Calculations on the (101) facet of FeCu$_{2}$Al$_{4}$ in I4/mmm (slab thickness = 7.6 Å) with r2SCAN+rVV10 yield a DOS within ~0.2 eV of E$_{F}$ of 0.579 states/eV per atom.